Formula & Symmetry & System & Method & Remark & Result \\
\hline
adsorbate-free (0001) surface of the α polymorph of Al$_2$O$_3$ & - & band of the antisymmetric deformation of CH3 bonded to Si (mixed with the umbrella of CH3 bonded to N; antisymmetric deformation of CH3 bonded to N; 5 modes per cell) at the reacting site after the step SiMe2(NMe2)2 → SiMe2(NMe2)* + NMe2*, cell covering 1.4 square nanometres & r2SCAN+rVV10 & not checked against measurements; other bonds also changed, which the equation doesn't show; the product may have lower forms & surface-normal component of the infrared intensity per cell 1.9 km/mol \\
HfZrO4 & Pc & La on Hf's site next to a vacancy of O, polar orthorhombic phase, Hf and Zr in alternate (001) planes, charge -2, spin 1/2, on the O site with 2 Hf and 1 Zr at a mean 2.11 Å, about C1 symmetry, nucleus: Zr with 6 O at 2.05 to 2.38 Å, 5.06 Å from the atom with the most spin & hybrid DFT (HSE06) & hardly checked against measurements for such a metal; much of the isotropic part may be the PAW potential's error; the isotropic part is numerically unsure by about 3 MHz; the orbital term is left out, and may be large; the isotropic part lacks core polarization & ⁹¹Zr Fermi contact term A$_{iso}$ 20.6 MHz \\